Calculated properties

- graphite (C) (space group P63/mmc): GFN1-xTB (tight binding) lowest optical phonon frequency at Γ (imaginary shown as negative) 21.67 cm⁻¹